Calculated properties

We ran r2SCAN on SrY₂Te₄ (#10) and found that its atomic volume is 37.2 Å³ per atom.